non-crystalline HfO2 with 6.7 surface OH groups per square nanometer, reaction Hf(NMe2)4 → HfC8H24N4(H)* (in which the surface's O-H bond parts, with what it took from the surface in brackets; Hf(NMe2)4 = tetrakis(dimethylamido)hafnium) at a full inhibitor layer of 1,2-ethanedithiol (bound by ethanedithiol + OH* → C2H5S2* + H2O; 3.3 per nm²), in-plane cell area 1.19 nm², pressure of the gas 10 Pa; transition-state theory on rev-vdW-DF2//r2SCAN+rVV10 (remark: not checked against measurements; one patch of a glass that a learned potential made; with estimated vibrations); log10(k/s⁻¹) from the adsorbed state at 250 °C 6.2
bare TiN(100), reaction Si2Cl6 → SiCl3* + SiCl3* at a full inhibitor layer of aniline (bound by aniline → C6H6N* + ½ H2; 4.5 per nm²), 1.78 nm² cell; r2SCAN+rVV10 (remark: not checked against measurements; a higher saddle may lie on the way; other bonds change too; the inhibitors move aside, over an unknown barrier); TS energy relative to separated reactants 2.76 eV; change in transition-state energy due to the inhibitor (inhibited − uninhibited, most favorable site on each) 5.25 eV
Cu (111), bare, reaction Ru(tmm)(CO)3 → Ru(CO)3* + tmm* (Ru(tmm)(CO)3 = tricarbonyl(trimethylenemethane)ruthenium) at a full inhibitor layer of octylphosphonic acid (bound by OctPO3H2 → PC8H18O3* + ½ H2; 5.4 per nm²), surface cell area 1.48 nm²; r2SCAN+rVV10 (remark: not checked against measurements; a structure isn't fully relaxed; a surface atom is drawn up, over an unknown barrier; from a constrained structure, not a true saddle; its electronic state is in doubt; the inhibitors move aside, over an unknown barrier); TS energy relative to separated reactants 4.42 eV; surface reaction barrier starting from the adsorbed state 4.76 eV; change in transition-state energy due to the inhibitor (inhibited − uninhibited, most favorable site on each) 4.96 eV
methylated amorphous SiO2 (a model of SiOCH), with 2.8 Si-CH3 and 1.4 OH per nm², reaction O-H* + SiH(NMe2)3 → O-SiH(NMe2)2* + HNMe2 (SiH(NMe2)3 = tris(dimethylamino)silane) at a full inhibitor layer of (dimethylamino)trimethylsilane (bound by SiMe3(NMe2) + H* → SiC3H9* + C2H7N; 0.7 per nm²), 1.45 nm² cell; r2SCAN+rVV10 (remark: not checked against measurements; one patch of a glass that a learned potential made; the slab may have a lower form); TS energy relative to separated reactants 1.26 eV; surface reaction barrier starting from the adsorbed state 2.00 eV; change in transition-state energy due to the inhibitor (inhibited − uninhibited, most favorable site on each) 1.62 eV; E(adsorbed products) − E(separated reactants) -0.59 eV; reaction energy from the separated reactants to the separated products -0.36 eV
W (110), bare, MoO2Cl2 adsorbed on a full inhibitor layer of butanethiol (bound by BuSH → C4H9S* + ½ H2; 6.1 per nm²), less one molecule per cell,, surface cell area 1.48 nm²; rev-vdW-DF2//r2SCAN+rVV10 (remark: not checked against measurements; it binds more strongly between the inhibitors; the adsorbed precursor is ionized, so this holds only at about one per cell; the reference layer relaxed to a lower form); energy of molecular adsorption, with negative values meaning bound -0.84 eV
Ru (0001), bare, reaction Ru(acac)2(CO)2 → Ru(acac)2(CO)* + CO* (Ru(acac)2(CO)2 = bis(acetylacetonato)dicarbonylruthenium) at a full inhibitor layer of acetylacetone (enol) (bound by Hacac → C5H7O2* + ½ H2; 2.5 per nm²), in-plane cell area 1.57 nm², pressure of the gas 10 Pa; transition-state theory on r2SCAN+rVV10 (remark: not checked against measurements; a higher saddle may lie on the way; from a constrained structure, not a true saddle; other bonds change too; with estimated vibrations); common logarithm of the rate coefficient for the reverse process (per second) at 250 °C 11.7